DFT results

| formula | symmetry | system | method | remark | result |
|---|---|---|---|---|---|
| SrNi5P3 | Cmcm | Ni and Sr on each other's sites, charge: 0 | r2SCAN | ends as another defect, in which an exchanged atom lies far from the site that it was given | energy cost of swapping two nearby atoms 6.29 eV |
| lithium borocarbide (LiBC) | No. 194 | neutral B vacancy, in the boron-rich limit | r2SCAN | - | ΔE_f 5.33 eV |